compound, space group, case, functional, remark, result, measured
Fe2PtNi9, Cmmm, -1.6% uniaxial strain along [100], PBEsol, -, volume per atom 10.9 Å^3/atom, -
rocksalt cesium fluoride, Fm-3m, under 4 GPa, r2SCAN, -, conduction-band effective mass 0.55 m_0, -
HfSnS4, P2/m, -, PBE+D3(BJ), -, wavenumber of the lowest-lying optical phonon at the Brillouin zone centre (negative if imaginary) 45.09 cm-1, -
ordered Hf0.5Zr0.5O2, P-4m2, [001]–[110] shear strain: +2.25%, GLLB-SC, -, computed lowest direct bandgap 7.525 eV, -
TiPtNi2Si4, Pm, under 10 GPa, LDA, -, volume per atom 12.5 Å^3/atom, -
CaCoSO, Cmcm, -, MACE-MPA-0 (machine-learned potential), -, volume per atom 16.3 Å^3/atom, -
3C-silicon carbide, F-43m, -, PET-OMat-S (machine-learned potential), doubtful: it includes the strain energy of another functional's geometry, E_f -0.27 eV/atom, "formation enthalpy -65.3 kJ/mol (cubic, beta, 298.15 K)"
HfWN2, P3m1, -, r2SCAN, -, electronic DOS in a window of about ±0.2 eV centered on the Fermi energy 0.233 states/eV per atom; mean carrier speed at the Fermi energy 2.278 10⁵ m/s, -
tantalum diselenide, -, free-standing 2D crystal, PET-OMat-S (machine-learned potential), without LO-TO splitting, highest phonon wavenumber at q = 0 (without LO–TO splitting) 255 cm-1, -
Pb2HfSnO6, P4mm, (001) plane strained biaxially by -0.5%, rev-vdW-DF2, -, computed lowest direct bandgap 2.642 eV, -
BiAlO3, P3m1, -, SevenNet-0+D3(BJ) (machine-learned potential), -, volume per atom 13.1 Å^3/atom, -
α-zirconium, P63/mmc, -, PBEsol, doubtful, mean carrier speed at the Fermi energy 2.871 10⁵ m/s, -
ThPd2Si2, I4/mmm, (001) plane strained biaxially by +1.6%, r2SCAN, -, wavenumber of the lowest-lying optical phonon at the Brillouin zone centre (negative if imaginary) 91.23 cm-1, -
InAl3AsSb3, Cm, -, PET-OMat-S (machine-learned potential), -, volume per atom 29.8 Å^3/atom, -
MgGeSe3, -, free-standing 2D crystal, LDA, doubtful, E_vac − EF 6.60 eV, -
ordered InP0.8Sb0.2, I-4, -, RPBE, doubtful: it includes the strain energy of another functional's geometry, E_f -0.18 eV/atom, -
TeF4, P212121, -, GLLB-SC, -, conduction-band effective mass 1.49 m_0, -
LaAsAl2O6, R32, -, PBE, -, conduction-band effective mass 0.35 m_0, -
TiMoGe2Si2, F222, -, r2SCAN, -, lattice parameter along the a axis 4.793 angstrom; b lattice parameter 8.511 angstrom; c lattice constant 8.590 angstrom; theoretical density 6.544 g/cm³; average nearest-neighbour interatomic distance 2.539 angstrom, -
InGaPSb, R3m, in the unit cell of InGaAsSb, PBEsol, -, average nearest-neighbour interatomic distance 2.518 angstrom; P-site bond length averaged over the 4 nearest neighbours 2.568 angstrom, -
ordered W0.75Mo0.25Se2, Pmm2, -, rev-vdW-DF2, -, E_f -0.58 eV/atom, -
zinc tin nitride, P3m1, -, revPBE, -, E_f 0.14 eV/atom, -
Pb5SnS4Se2, P1, -0.5% biaxial strain in the (001) plane, PBEsol, -, lattice parameter along the a axis 4.180 angstrom; b lattice parameter 8.362 angstrom; c lattice constant 9.393 angstrom; theoretical density 7.676 g/cm³; average nearest-neighbour interatomic distance 2.916 angstrom; ε⊥ (normal to the (001) plane) 0.068 %, -
Tm2Ni15Ga2, R-3m, -, PBE, -, volume per atom 12.7 Å^3/atom, -